First-principles data

Compound & Case & Functional & Remark & Result \\
\hline
reaction Mo(CH2CHCH2)Cp(CO)2* → Mo(CH2CHCH2)Cp(CO)* + CO* on Mo(321) precovered with 10.8 H per nm² & lateral cell area: 1.67 nm² & harmonic transition-state theory on optB88-vdW//rev-vdW-DF2 & the same calculation in rev-vdW-DF2 missed its lab check on clean surfaces' barriers; the saddle has no imaginary mode on a rigid slab; may be too fast, as any rise to the separated fragments isn't counted & common logarithm of the reaction probability per surface collision from the gas phase at 300 °C, layer blocking not included 0.0 \\
transfer of one hydrogen atom from CH3CH(CH3)OH* to the surface, leaving CH3CH(CH3)O*, on Rh(111) initially covered with 1.9 EtCp groups/nm² & lateral cell area: 1.57 nm² & harmonic transition-state theory on optB88-vdW//rev-vdW-DF2 & the same calculation in rev-vdW-DF2 missed its lab check on clean surfaces' barriers; any barrier to entering the layer is left out; may be too fast, as any rise to the separated fragments isn't counted & common logarithm of the reaction probability per surface collision from the gas phase at 300 °C, layer blocking not included -1.3 \\
SiHCl3* → SiCl3* + H*, Ni/Si-terminated NiSi(111), 1.3 iPr-amd nm⁻² precoverage & 1.54 nm² cell, iPr-amd: N,N'-diisopropylacetamidinate & harmonic transition-state theory on RPBE//rev-vdW-DF2 & the layer rearranges into a higher form than its reference, and a lower one may exist; may be too fast, as any rise to the separated fragments isn't counted & common logarithm of the reaction probability per surface collision from the gas phase at 300 °C, layer blocking not included -16.7 \\
adsorbed (CH3)2NNH2 → adsorbed CH3N(CH2)NH2 + adsorbed H on Ru(0001) bearing 1.9 adsorbed chd per nm² & 1.59 nm² cell, chd: 1,3-cyclohexadiene & harmonic transition-state theory on RPBE//rev-vdW-DF2 & any barrier to entering the layer is left out; may be too fast, as any rise to the separated fragments isn't counted & common logarithm of the reaction probability per surface collision from the gas phase at 300 °C, layer blocking not included -13.0 \\
elementary step IrH(PF3)4* → Ir(PF3)4* + H* on O-covered Ir(111) with 5.0 preadsorbed O atoms per nm² & lateral cell area: 1.61 nm² & harmonic transition-state theory on optB88-vdW//rev-vdW-DF2 & the same calculation in rev-vdW-DF2 missed its lab check on clean surfaces' barriers; any barrier to entering the layer is left out; the saddle is mainly another motion than the bond's breaking & common logarithm of the reaction probability per surface collision from the gas phase at 300 °C, layer blocking not included -2.8 \\
reaction Cu(P(CH3)3)(acac)* → Cu(CH3C(O)CHC(CH2)O)(P(CH3)3)* + H* on Al-terminated θ-CuAl2(001) precovered with 2.7 CH3CH(CH2)CH3 per nm² & 1.83 nm² cell, acac: acetylacetonate & harmonic transition-state theory on optB88-vdW//rev-vdW-DF2 & the same calculation in rev-vdW-DF2 missed its lab check on clean surfaces' barriers; the surface itself rearranges; the layer rearranges into a higher form than its reference, and a lower one may exist; the search may have missed a lower arrangement of the layer; may be too fast, as any rise to the separated fragments isn't counted & common logarithm of the reaction probability per surface collision from the gas phase at 300 °C, layer blocking not included 0.0 \\
HCl(ad) → Cl(ad) + H(ad) on the Si-terminated Mo3Si(110) slab pre-dosed with 11.8 O per nm² & lateral cell area: 1.35 nm² & harmonic transition-state theory on rev-vdW-DF2 & this method missed its lab check on clean surfaces' barriers; the layer has a lower arrangement that the search missed; the surface itself rearranges & common logarithm of the reaction probability per surface collision from the gas phase at 300 °C, layer blocking not included -5.0 \\
reaction Co(Me-amd)2* → Co(Me-amd)* + Me-amd* on Si-terminated CoSi2(111) precovered with 5.4 CH3 per nm² & 1.49 nm² cell, Me-amd: N,N'-dimethylacetamidinate & harmonic transition-state theory on rev-vdW-DF2 & this method missed its lab check on clean surfaces' barriers; the barrier may be far too high, as the path may not begin at the reactant's lowest pose; the surface itself rearranges; the barrier may be far too high, as the top wasn't joined to the reactant; no saddle, as the path falls straight to the products; may be too fast, as any rise to the separated fragments isn't counted & common logarithm of the reaction probability per surface collision from the gas phase at 300 °C, layer blocking not included 0.0 \\
SiH4(ads) → SiH3(ads) + H(ads) on Si-terminated TaSi2(10-12), CH3-precovered at 7.9 nm⁻² & lateral cell area: 1.53 nm² & harmonic transition-state theory on RPBE//rev-vdW-DF2 & the layer has a lower arrangement that the search missed; the surface itself rearranges; the layer rearranges into a higher form than its reference, and a lower one may exist; any barrier to entering the layer is left out & common logarithm of the reaction probability per surface collision from the gas phase at 300 °C, layer blocking not included -7.4 \\
splitting of adsorbed RuCl4 into adsorbed RuCl3 and one chlorine adatom on Al-terminated RuAl(100) with aluminum predeposited at an areal density of 14.9 atoms/nm² & lateral cell area: 1.07 nm² & harmonic transition-state theory on optB88-vdW//rev-vdW-DF2 & the same calculation in rev-vdW-DF2 missed its lab check on clean surfaces' barriers; the saddle has no imaginary mode on a rigid slab; the layer is metastable; the saddle is mainly another motion than the bond's breaking; may be too fast, as any rise to the separated fragments isn't counted & log₁₀ of the surface reaction probability per collision from the gas phase at 300 °C 0.0 \\
SiH2Cl2(ads) → SiH2Cl(ads) + Cl(ads) on Me-amd-precovered (3.2 nm⁻²) Co/Si-terminated CoSi(100) & 1.56 nm² cell, Me-amd: N,N'-dimethylacetamidinate & harmonic transition-state theory on r2SCAN+rVV10//rev-vdW-DF2 & the same calculation in rev-vdW-DF2 missed its lab check on clean surfaces' barriers; the layer has a lower arrangement that the search missed; any barrier to entering the layer is left out; the slab's lower magnetic state isn't used & common logarithm of the reaction probability per surface collision from the gas phase at 300 °C, layer blocking not included -3.2 \\
reaction Al(CH3CH(CH2)CH3)3* → Al(CH3CH(CH2)CH3)2* + CH3CH(CH2)CH3* on Al/Sc-terminated Al3Sc(111) precovered with 2.5 CH3CH(CH2)CH3 per nm² & lateral cell area: 2.03 nm² & harmonic transition-state theory on rev-vdW-DF2 & this method missed its lab check on clean surfaces' barriers; any barrier to entering the layer is left out; may be too fast, as any rise to the separated fragments isn't counted & common logarithm of the reaction probability per surface collision from the gas phase at 300 °C, layer blocking not included -1.3 \\